Calculated properties

Q: What does r2SCAN+rVV10 give for the reaction O-H* + HBpin → O-B(pin)* + H2 (HBpin = pinacolborane) on a-Al$_{2}$O$_{3}$ with a surface OH coverage of 7.2 per nm² (1.11 nm² supercell) (remark: one patch of a glass that a learned potential made; other bonds change too; the slab has a lower form)?
A: The length of the new B-O bond in the product is 1.36 Å.